Computed values

Crystal	Symmetry	Case	Theory	Remark	Result
Hf3B2Bi	No. 194	N_i (q = 0) center, 36 atoms per supercell, pure elements as reference	PET-MAD-S 1.6 (machine-learned potential)	-	defect formation energy -1.64 eV
Zr2TiPdTe8	-	Ti_Zr (q = 0) center (site 2 of 2) in a sheet, 36 atoms per supercell, pure elements as reference	LDA	doubtful: it includes the strain energy of another functional's geometry	defect formation energy 0.71 eV
MnPd5As	No. 123	Pb_As center, 1 in every 4 substituted	r²SCAN	-	substitution energy 1.58 eV
U2SbN2	No. 139	-	PET-OMat-S (machine-learned potential)	-	energy of formation -1.26 eV/atom
Ti2Ru4PtAl3	No. 160	-	r2SCAN+SOC	-	density of states within about 0.2 eV of the Fermi level 0.332 states/eV per atom
CuGaSnSiO6	No. 146	-	AM05	doubtful: it includes the strain energy of another functional's geometry	energy of mixing from CuGaSn2O6 and CuGaSi2O6 in the R3 structure -3.133 meV/atom
CaNiGe	No. 129	Ga_Ge center, 1 in every 8 substituted	optB88-vdW	-	density of states within about 0.4 eV of the Fermi level 0.740 states/eV per atom
ScTi3Co6Ni2	No. 160	-	SevenNet-l3i5 (machine-learned potential)	-	volume 12.6 Å³/atom